formula, space group, system, functional, remark, formation enthalpy [eV]
C₇Hf₅NbTi, Cm, "neutral vacancy on the carbon sublattice (VC) (site 5 of 7), 42-atom supercell, elemental reference states", DFT-PBEsol, -, 1.15
Al₅Ga₂InN₈, Pmm2, "neutral vacancy on the nitrogen sublattice (VN) (site 2 of 6), 32-atom supercell, elemental reference states", DFT (LDA), doubtful: it includes the strain energy of another functional's geometry, 4.54
GeHf₂Nb, P4/mmm, "neutral germanium-on-hafnium antisite (GeHf), 32-atom supercell, elemental reference states", DFT-r2SCAN, -, 0.94
CGe₅Si₆, C222, "neutral oxygen at an interstitial site (Oᵢ), 24-atom supercell, elemental reference states", DFT-r2SCAN, -, -2.12